Computed values

| compound | symmetry | case | method | remark | isotropic hyperfine parameter a(⁶⁹Ga) [MHz] | dipolar hyperfine coupling T(⁶⁹Ga) (A∥ = A_iso + 2T) [MHz] |
|---|---|---|---|---|---|---|
| beta-gallium sesquioxide | C2/m | Ca-In pair (Ca_Ga–In_Ga), charge +1, spin 1, on the Ga site with 6 O at a mean 2.00 Å and the Ga site with 6 O at a mean 2.00 Å, about C1 symmetry, nucleus: Ga with 4 O at 1.80 to 1.91 Å, 1.91 Å from the atom with the most spin | PBEsol on HSE06 geometries | the isotropic part lacks core polarization | -29.7 | 0.83 |
| wurtzite gallium mononitride | P63mc | Fe-Li pair (Fe_Ga–Li_i), charge 0, spin 2, about Cs symmetry, nucleus: Ga with 4 N at 1.91 to 1.96 Å, 3.15 Å from the atom with the most spin, mean of 2 alike | DD-PBE0 on HSE06 geometries | the isotropic part lacks core polarization | 11.1 | 0.99 |
| zinc-blende gallium monophosphide | - | Ga-site Hf (Hf_Ga), charge -1, spin 1, about C3v symmetry, nucleus: Ga with 4 P at 2.34 to 2.37 Å, 3.88 Å from the atom with the most spin, mean of 3 alike | DD-PBE0 on HSE06 geometries | the isotropic part lacks core polarization | 113 | 1.65 |
| zinc-blende gallium monoarsenide | - | Si-Si pair (Si_As–Si_As), charge -1, spin 1/2, about C2v symmetry, nucleus: Ga with 2 Si at 2.43 to 2.44 Å and 2 As at 2.46 Å, 2.43 Å from the atom with the most spin | DD-PBE0 on HSE06 geometries | probably depends on the cell's size; the isotropic part lacks core polarization | -75.6 | 27.8 |